| Compound | Symmetry | Theory | Remark | Mixing enthalpy with respect to Cc AgGe2P3 and Cc AgGe2As3 [meV per atom] |
|---|---|---|---|---|
| Ag2Ge4As5P | P1, triclinic | PBEsol+D3 | doubtful: it includes the strain energy of another functional's geometry | 2.598 |
| Ag2Ge4As3P3 | P1, triclinic | PBEsol+D3 | doubtful: it includes the strain energy of another functional's geometry | 13.56 |